Within MACE-MPA-0 (machine-learned potential), rhombohedral Al3InO6 [R3] is found to have an incompressibility of 202 GPa.

Within PBEsol, rhombohedral AlInO3 [R-3c] is found to have a m_e* of 0.26 m₀.

Within MS2, N on the O site (NO) (site 3 of 4) in triclinic LaB2O4Cl [P-1] (1 in 16) is found to have a net spin magnetisation per cell of 1 μB and a largest atomic spin magnetic moment of 0.569 μB.

orthorhombic SbVTe4 [Pmn21] was studied in PBEsol, where its a-axis length equals 3.577 Å, its cell parameter along the b axis equals 6.297 Å, its length of lattice vector c equals 14.19 Å, its density equals 7.097 g/cm3, its average nearest-neighbor distance equals 2.760 Å and its minimum distance between any two atoms equals 2.706 Å.